{"compound": "(101)-oriented α-cristobalite SiO₂ with single ≡Si–OH groups at a surface concentration of 4.9 nm⁻²", "system": "butanethiol adsorbed, 1.63 nm² surface unit cell", "method": "r²SCAN+rVV10", "difference in cell dipole moment, after minus before adsorption (positive if its positive end points outward) [e Å]": 0.17, "zero-point energy correction to the adsorption energy [eV]": 0.05, "harmonic adsorption entropy at 250 °C and 1 bar [J/(mol K)]": -179}